monoclinic Ba<sub>2</sub>TiO<sub>4</sub>; DFT-r2SCAN; conduction-band density-of-states effective mass 1.2 m_0; CB effective density of states at room temperature 3.3e+19 cm^-3; spacing of the two lowest CBs 0.02 eV; m<sub>h</sub>* 3.5 m_0; effective hole mass for density of states calculations 3.5 m_0; valence-band effective DOS at room temperature 1.7e+20 cm^-3
tetragonal Tl<sub>2</sub>MgGeSe<sub>4</sub> in I-42m; r²SCAN+rVV10; energy above hull (E<sub>hull</sub>) 0.0 meV/atom; atomisation energy per atom 3.38 eV per atom; density 6.43 g/cm3; formation energy per atom including spin-orbit coupling -0.664 eV per atom